Compound  Case  Functional  Remark  Result
luzonite-type Ga3AlAs4  F_i, ordered phase of the alloy  r2SCAN with HSE06 band edges  a lower state may be missing  charge-state transition level (+/−) referenced to the VBM 0.17 eV; charge-state transition level (+/−) under the CBM 1.51 eV
Hf2Si2O5N2 (amorphous)  reaction Si-N + H2 → Si-H + H-N of one molecule with one Si-N bond, at one 1.68 Å bond picked for a low transition state, with the attacked Si bonded to 2 O and 2 N, and the leaving N to 2 Si and 1 Hf at angles of 121° and 128° to the bond  PBE0-D3(BJ) on r2SCAN+rVV10 geometries  not checked against measurements; a learned potential made the glass; the search is unsure in glasses with a metal  relative energy ΔE of the reactant complex (free gas + empty glass = 0) 0.16 eV